Computed values

DFT-PBEsol run on α-cristobalite SiO2(101) with 4.9 single silanols per nm², band of the scissor of CH2 bonded to two C (mixed with the bend of CH bonded to two C and Ir; C-C stretch of CH bonded to two C and Ir; 3 modes per cell) at the reacting site after the step O-H* + Ir(MeCp)(chd) → O-Ir(chd)* + MeCpH (chd = 1,3-cyclohexadiene), 1.6 nm² cell (remark: such values missed their lab check in r2SCAN+rVV10; the product may have lower forms) finished: intensity-weighted band center in the harmonic approximation = 1413 cm-1
PBEsol at r2SCAN's lattice run on dicopper oxide [Pn-3m], complex of a N substitutional on O and an interstitial H atom, charge 0, Cs symmetry, local vibrational mode: the 3rd highest of 5, a bend or wag of H across its bond to N (remark: the structure may be metastable in r2SCAN) finished: harmonic frequency = 776 cm-1
r2SCAN+rVV10 run on amorphous Si3N4 with 4.3 NH2 and 4.3 NH per nm², band of the Si-N stretch of NH bonded to Hf and Si (one mode per cell) at the reacting site after the step N-H* + Hf(NMe2)4 → N-Hf(NMe2)3* + HNMe2, 1.2 nm² cell (remark: such values missed their lab check in r2SCAN+rVV10; one small patch, and a learned potential made the glass; the product may have lower forms) finished: harmonic vibrational frequency = 899 cm-1
RPBE at r2SCAN's lattice run on hafnium zirconate [Pc], complex of a N substitutional on O and a Sc substitutional on Hf, polar orthorhombic phase, Hf and Zr in alternate (001) planes, charge +2, at a 3-fold site of O, C1 symmetry, local vibrational mode: the only one (remark: its lab check passed, but had no case like this) finished: harmonic frequency = 909 cm-1
HSE06 at r2SCAN's lattice run on wurtzite BeO [P63mc], B on Be's site next to interstitial H, charge -4, C1 symmetry, local vibrational mode: the 2nd highest of 2, a bend or wag of H across its bond to B (remark: the structure may be metastable in r2SCAN) finished: harmonic frequency = 1218 cm-1
RPBE at r2SCAN's lattice run on BN [F-43m], C on N's site next to interstitial H, charge 0, Cs symmetry, local vibrational mode: the 2nd highest of 2, a bend or wag of H across its bond to C finished: harmonic frequency = 1739 cm-1
RPBE at r2SCAN's lattice run on hexagonal gallium(III) nitride, complex of a P substitutional on N and a Ga interstitial, charge +3, Cs symmetry, local vibrational mode: the highest of 3, mainly a stretch of Ga-P, in a phonon gap (remark: its lab check passed, but had no case like this) finished: harmonic frequency = 449 cm-1
r2SCAN+rVV10 run on (10-10) face of AlN whose topmost Al atoms each carry one NH2 and whose topmost N atoms each carry one H, band of the bend of NH bonded to Al and Hf (mixed with the bend of NH bonded to three Al; the higher in wavenumber of 2 such; one mode per cell) at the reacting site before the step N-H* + N-Hf(NH2)3* → (N)2Hf(NH2)2* + NH3 (earlier: HfCl4 binds at N-H and loses Cl as HCl, then NH3 replaces the grafted group's Cl with NH2, releasing HCl (three times)), 0.9 nm² cell finished: harmonic vibrational frequency = 906 cm-1